According to r2SCAN meta-GGA, thortveitite-type Y2Si2O7 has an RMS atomic displacement (O, a axis, 298 K) of 0.083 angstrom, an rms vibrational amplitude of O in the b direction at 298 K of 0.098 angstrom and an rms displacement of O along c at 298 K of 0.089 angstrom.
At the r2SCAN meta-GGA level, NbSnScO6 (No. 102) shows a vibrational Helmholtz free energy at 50 K of 69 meV atom⁻¹, a vibrational Helmholtz free energy at 100 K of 68 meV atom⁻¹, a vibrational Helmholtz free energy at 200 K of 61 meV atom⁻¹, a vibrational Helmholtz free energy at 298 K of 46 meV atom⁻¹, a vibrational Helmholtz free energy at 600 K of -34 meV atom⁻¹ and a vibrational Helmholtz free energy at 1000 K of -196 meV atom⁻¹.
According to r2SCAN meta-GGA, ZnMgNI (No. 62) has a specific isochoric heat capacity c_v at T = 298 K of 0.364 J g⁻¹ K⁻¹.
According to HSE06 hybrid DFT, free holes in PbFCl-type TbOCl has a S at carrier concentration 1e+18 cm⁻³ and T = 900 K of 850 uV/K, a S at carrier concentration 1e+19 cm⁻³ and T = 900 K of 651 uV/K, a S at carrier concentration 1e+20 cm⁻³ and T = 900 K of 453 uV/K and a S at carrier concentration 1e+21 cm⁻³ and T = 900 K of 260 uV/K.
At the r2SCAN meta-GGA level, the inner-shell 1s electrons of N atoms in AlZr3N (No. 63) (reference: TiN, in space group 225) shows an electron binding energy with the Fermi level taken as zero of 396.88 eV, a ΔBE of -0.29 eV, an initial-state contribution to the core-level shift of -0.31 eV and a core-hole screening contribution to the binding energy shift of 0.02 eV.
At the HSE06 + SOC level, electron transport in TaO5As (No. 85) shows a maximum power factor per unit relaxation time (PF/τ) for Seebeck magnitudes ≥ 100 μV/K at 300 K of 5.3 ×10¹⁰ W/(m K² s).
At the r2SCAN meta-GGA level, Zn2SiO4-II (at 600 K) shows a lattice thermal conductivity (k_L) of 5.0 W/m·K, an isotopically pure lattice thermal conductivity of 5.0 W/m·K, a lattice thermal conductivity including grain-boundary scattering (100 nm grains) of 3.5 W/m·K, a phonon thermal diffusivity D_ph of 1.5 mm²/s, an isochoric heat capacity Cv of 3.27 MJ/(m³ K) and an anharmonic phonon linewidth as a percentage of phonon frequency (weighted by heat capacity) of 3.0.
At the r²SCAN+rVV10 and r²SCAN level, Zn2HgMgSe4 (No. 121) shows a Fröhlich α (electrons) of 0.562, an electron polaron binding energy of 13 meV, a conduction-band polaron mass of 0.14 m_0, a dimensionless Fröhlich hole–phonon coupling constant of 1.22, an E_b (hole polaron) of 28 meV and a h⁺ polaron eff. mass of 0.74 m_0.